Calculated properties

At the DFT-r2SCAN level, K3NaCd2F9 (potassium sodium cadmium fluoride) (space group P-3m1) shows a density of states at the Fermi energy of 0.20 per eV per atom.
At the DFT-r2SCAN level, intermetallic ScZr2 (space group C2/m) shows a dNN(Sc–Sc) of 3.10 angstrom and a dNN(Zr–Zr) of 3.16 angstrom.
At the r2SCAN + spin-orbit coupling level, C6H17Cl3GeO2P2 (space group P-1) shows an Eg (r2SCAN+SOC) of 4.07 eV.
According to DFT-HSE06, Li3SrCrN3 (lithium strontium chromium nitride) (space group R-3) has a calculated smallest valence-to-conduction band separation at the same k-point of 1.83 eV.
At the DFT-r2SCAN level, BaIr3Si2 (barium iridium silicide) (space group P6/mmm) shows an optical absorption per unit volume of a small spherical particle in water between 400 and 700 nm of 23 μm²/μm³ and an optical absorption per unit volume of a small spherical particle in water between 700 and 1350 nm of 4.3 μm²/μm³.
At the DFT-r2SCAN level, intermetallic Dy3Ni6Al2 (space group Im-3m) (remark: metallic, and in good metals electrons carry most of the heat) shows a Wiedemann–Franz electronic thermal conductivity at 300 K of 10 W/m·K, a B/G ratio of 1.96, a longitudinal sound velocity vL of 4.65 km s⁻¹, a shear-wave speed cs of 2.56 km s⁻¹, an average elastic wave velocity vm of 2.86 km s⁻¹, a Debye temperature of 339 K and a glass limit of κ_lat of 0.87 W/m·K.
At the r2SCAN+rVV10 level, intermetallic Ba2Sn3Bi2 (space group C2/m) shows a C46 of -0.2 GPa.
At the r2SCAN+rVV10 shifted to the HSE06 gap level, C8H20NiO8 (space group P-1) shows a refractive index at 589 nm in a direction 53° from the b axis of 1.51, an index of refraction at 589 nm for light polarized 38° from the c-axis of 1.57 and a refractive index at 589 nm in a direction 43° from the b axis of 1.61.
At the DFT-r2SCAN level, CuInTiSe3 (space group P21/m) shows an EFG tensor eigenvalue Vzz for Cu of 1.76 ×10²¹ V/m², a ηQ(Cu) of 0.15, a magnitude of e²qQ/h at the Cu site of 9.37 MHz, a highest ν_NQR(Cu) of 4.70 MHz, an EFG tensor eigenvalue Vzz for In of 3.94 ×10²¹ V/m² and a ηQ(In) of 0.24.
At the r2SCAN+rVV10 level, AgSSb (space group Pnma) shows a mean Bader atomic volume of silver of 23.2 Å³, a mean Bader atomic volume of antimony of 30.4 Å³ and a mean Bader atomic volume of sulfur of 26.1 Å³.
At the r2SCAN+rVV10 level, Y2Sb2O (space group C2/m) shows an optical absorption per unit volume of a small spherical particle in water between 400 and 700 nm of 11 μm²/μm³ and an optical absorption per unit volume of a small spherical particle in water between 700 and 1350 nm of 5.4 μm²/μm³.
At the DFT-r2SCAN level, intermetallic Ag2Ga3Al4 (space group C2/m) shows a spectral reflectance R(λ) at 450 nm of 83 %, a spectral reflectance R(λ) at 550 nm of 81 %, a spectral reflectance R(λ) at 633 nm of 83 % and a spectral reflectance R(λ) at 650 nm of 84 %.
According to DFT-r2SCAN, Ca3MoN3 (calcium molybdenum nitride) (space group Cmcm) has a V/N of 16.3 A^3/atom.
At the DFT-r2SCAN level, PbFCl-type lanthanum fluoride selenide shows an EFG tensor eigenvalue Vzz for F of 0.32 ×10²¹ V/m² and a ηQ(F) of 0.00.
At the DFT-r2SCAN level, A15-type GeV3 shows a magnetic moment on the vanadium atom of 0.12 μB.
At the DFT-r2SCAN level, lithium orthovanadate (space group Pnma) shows a modulus of elasticity in shear of 33.9 GPa, a Young's modulus of 87.0 GPa, a Poisson ratio (ν) of 0.28, a mass density of 2.63 g cm⁻³, a bulk modulus of 65.6 GPa and a universal anisotropy index A^U of 0.28.